First-principles data

SnInPt3 (10-17) surface in R-3m by DFT-r2SCAN -> surface energy 1.18 J/m2
PtHf6Sb2 (10-10) surface in P-62m by DFT-r2SCAN -> surface energy 1.73 J/m2
Rh4ScSi2 (210) surface in Pnma by DFT-r2SCAN -> surface energy 1.99 J/m2
Nb2YRb2CsO8 (0001) surface in P-3m1 by DFT-r2SCAN (remark: may be polar) -> surface energy 0.73 J/m2
Tl2Hg4Zn3Sn3O16 in P2, (110) surface by DFT-r2SCAN (remark: may be polar) -> surface energy 0.77 J/m2
FeB-type PtY (102) surface by DFT-r2SCAN -> surface energy 1.28 J/m2
W9Nb (111) surface in P4/mmm by DFT-r2SCAN -> surface energy 3.60 J/m2
Be2OsNi2Pa (111) surface in Cmmm, spin-paired calculation by DFT-r2SCAN -> surface energy 2.41 J/m2
Ta2N3Cl (001) surface in C2/m by DFT-r2SCAN -> surface energy 0.15 J/m2
IrZr2Th2 (107) surface in I4/mmm by DFT-r2SCAN -> surface energy 1.17 J/m2
Sr2SiB2O7 (101) surface in P-421m by DFT-r2SCAN -> surface energy 0.84 J/m2
Be2RuNi2Tm (111) surface in Cmmm, spin-paired calculation by DFT-r2SCAN -> surface energy 2.35 J/m2
ordered Hf0.875Zr0.125O2 (110) surface in P-42m by DFT-r2SCAN -> surface energy 1.15 J/m2
GaRu2Lu (110) surface in Fm-3m by DFT-r2SCAN -> surface energy 1.60 J/m2
Ti3P (321) surface in I-4 by DFT-r2SCAN -> surface energy 2.20 J/m2
BeSr2Si2O7 (110) surface in P-421m by DFT-r2SCAN -> surface energy 1.19 J/m2
TiIr5Si in P4/mmm, (112) surface by DFT-r2SCAN -> surface energy 2.41 J/m2
Tl2Ge2O7 (100) surface in P21/c by DFT-r2SCAN -> surface energy 0.71 J/m2
Mn5B6 in Cmmm, (151) surface by DFT-r2SCAN -> surface energy 2.47 J/m2
ErZrIr6 in P4/mmm, (111) surface by DFT-r2SCAN -> surface energy 2.48 J/m2
Hf3P (112) surface in I-4 by DFT-r2SCAN -> surface energy 2.09 J/m2
Co2ErB2 (116) surface in I4/mmm, spin-paired calculation by DFT-r2SCAN -> surface energy 2.35 J/m2
PtIr2Er (210) surface in P4/mmm by DFT-PBEsol -> surface energy 2.15 J/m2
NbV2W7 in P2/m, (001) surface by DFT-r2SCAN -> surface energy 3.36 J/m2